Simulation summary

## huntite-type lanthanum iron borate, temperature: 600
HSE06 results
remark: without scattering by spins
κ_L along the highest-κ_L direction (BTE, HSE06, 600 K): 2.41 W m-1 K-1
isotopically pure mean κ_L at 600 K (HSE06, BTE): 2.32 W m-1 K-1
lattice thermal conductivity along the a axis at 600 K from the Boltzmann transport equation with HSE06: 2.41 W m-1 K-1
HSE06-BTE κ_l ∥ b at 600 K: 2.41 W m-1 K-1
κ_L,c (600 K, BTE, HSE06): 2.07 W m-1 K-1